Computed values

Task: estimate the r2SCAN+rVV10 result for Cs2GeS4 in #12.
Answer: 5p-projected electron count per Cs site in the occupied bands 6.0, VBM-referenced center of mass of the occupied Cs 5p partial DOS -7.60 eV, 4s-projected electron count per Ge site in the occupied bands 1.2, VBM-referenced center of mass of the occupied Ge 4s partial DOS -9.79 eV, 4p-projected electron count per Ge site in the occupied bands 2.2 and 3p-projected electron count per S site in the occupied bands 4.7

Q: What does DFT (r2SCAN) give for TiFe2Ir in #123?
A: The optical dielectric constant (real part, 633 nm) is 2.8 and the ε2 at 633 nm is 34.

Q: What does DFT (r2SCAN) give for Ba2CaAg6 in #191?
A: The principal component of the electric field gradient at the barium site is 1.70 ×10²¹ V/m², the Ba-site field-gradient asymmetry parameter is 0.00, the Ba quadrupolar coupling magnitude is 9.69 MHz, the highest zero-field quadrupole resonance frequency of the Ba nuclei is 4.84 MHz, the principal component of the electric field gradient at the calcium site is -0.32 ×10²¹ V/m² and the Ca-site field-gradient asymmetry parameter is 0.00.

Q: What does DFT (r2SCAN) give for Ta5Mo4Zn in #123?
A: The L* is 79, the a* value is 1, the colour coordinate b* is 4 and the CIELAB chroma C* is 4.

Q: What does hybrid DFT (HSE06) give for Li5FeBr8 in #65?
A: The calculated band-gap energy is 2.64 eV.

Q: What does DFT (r2SCAN) give for Ba4YRu3O12 in #8?
A: The average partial charge on barium by Bader partitioning is 1.62 e, the average partial charge on yttrium by Bader partitioning is 2.20 e, the average partial charge on ruthenium by Bader partitioning is 1.84 e and the average partial charge on oxygen by Bader partitioning is -1.18 e.

Task: estimate the r2SCAN+rVV10 result for La4PTe3 in #65.
Answer: G 32.9 GPa, Young's modulus E 84.0 GPa, Poisson ratio 0.28, crystal density 6.24 g/cm^3, inverse volume compressibility 62.8 GPa and Ranganathan–Ostoja-Starzewski anisotropy index 2.1

Task: estimate the DFT (r2SCAN) result for the 151Eu Mössbauer spectrum of EuMn2P2 in P-3m1.
Answer: Eu IS vs. EuF3 -8.5 mm/s, quadrupolar coupling constant at the Eu nucleus -2.39 mm/s, principal component of the electric field gradient at the europium site -1.90 ×10²¹ V/m² and Eu-site field-gradient asymmetry parameter 0.00

Q: What does r2SCAN+U give for YNi2SbO6 in #146?
A: The volume dependence of the magnetic moment, ∂ln m/∂ln V is 0.10 and the inverse volume compressibility is 170 GPa.

Q: What does r2SCAN+U+rVV10 give for PbCo2Cl6 in C2/m?
A: The m*h (22° off [101]) is 4.0 m_0, the b-axis hole mass mh,b is 5.0 m_0 and the m*h (8° off [10−1]) is 7.0 m_0.

Q: What does DFT (r2SCAN) give for Ti3CAsN in #164?
A: The reflectivity (450 nm) is 50 %, the reflectivity (550 nm) is 52 %, the reflectivity (633 nm) is 57 % and the reflectivity (650 nm) is 57 %.

Q: What does r2SCAN+rVV10 give for C14H16N2O6Zn in #14?
A: The DOS effective mass m*_DOS (holes) is 4.4 m_0, the effective DOS Nv (T = 300 K) is 2.3e+20 cm^-3 and the VB1–VB2 splitting is 0.01 eV.

Q: What does r2SCAN+rVV10 shifted to the HSE06 gap give for C6H9N15O4 in #2?
A: The index of refraction at 32° to the a-axis for a wavelength of 589 nm is 1.63, the n at 589 nm along the indicatrix axis 48° from the crystallographic c axis is 2.06 and the refractive index at 589 nm in a direction 24° from the b axis is 2.07.

Task: estimate the hybrid DFT (HSE06) result for CeBi2Cu2O4S2 in I4/mmm.
Answer: calculated minimum direct energy gap 0.54 eV

Task: estimate the DFT (r2SCAN) result for Ba3Pd7Ga2 in #166.
Answer: DOS(EF) 0.32 per eV per atom

Task: estimate the DFT (r2SCAN) result for Y6Si5 in #72.
Answer: mean imaginary part of the interband dielectric function from 800 to 2500 nm 23